Computed values

With r2SCAN ΔSCF, we obtain for a Li–Ga defect pair (Li_Zn–Ga_Zn) in monoclinic InGaZnO₄ (indium gallium zinc oxide) (P2/m) (Ga and Zn ordered in rows, charge 0, atom: Li with 5 O at 1.93 to 2.46 Å, part of the defect) (remark: such values missed their lab check, which had only other elements) a Li 1s binding energy minus that of lithium substituting for zinc in charge state -1 of 0.41 eV, an initial-state term of ΔE_B(Li 1s) (reference: Li on the Zn site, defect charge -1) of 0.41 eV and a Li 1s XPS shift due to final-state effects (referenced to lithium substituting for zinc in the -1 charge state) of 0.00 eV.

With PBEsol ΔSCF on r2SCAN geometries, we obtain for a S–Li defect pair (S_O–Li_Zn) in wurtzite zinc monoxide (charge -1, atom: Li with 3 O at 1.93 to 1.94 Å and 1 S at 2.27 Å, part of the defect) (remark: such values missed their lab check, which had only other elements) a Li 1s binding energy minus that of lithium substituting for zinc in charge state -1 of -0.10 eV.